Formula, Symmetry, Method, Absorption of a small sphere in water (400 to 700 nm) [μm²/μm³], Absorption of a small sphere in water (700 to 1350 nm) [μm²/μm³]
Sr2AgZnN, P21/m, DFT-r2SCAN, 28, 13
tetragonal AsLiRu, "P4/nmm, tetragonal", DFT-r2SCAN, 14, 4.2
hexagonal Co3SiTi2, "P63/mmc, hexagonal", DFT-r2SCAN, 11, 3.9
Ca2RhIr3P4, P-4m2, DFT-r2SCAN, 21, 6.4
orthorhombic BaCuMg2S4, "Cmcm, orthorhombic", DFT-r2SCAN, 3.7, 13
orthorhombic Au2Ba3Ge4Pd2, "Immm, orthorhombic", DFT-r2SCAN, 24, 6.8
tetragonal Pd5PtZn4, "P4/mmm, tetragonal", DFT-r2SCAN, 22, 4.6
La2Ag4Zn3In, P-4m2, DFT-r2SCAN, 27, 4.8
tetragonal Hf4Zn, "I4/mmm, tetragonal", DFT-r2SCAN, 16, 5.5
tetragonal GeRu2Y3, "P4/mmm, tetragonal", DFT-r2SCAN, 17, 4.9
orthorhombic Ca2NiSi, "Amm2, orthorhombic", DFT-r2SCAN, 23, 5.7
ScPdPtCu, F-43m, DFT-r2SCAN, 19, 6.4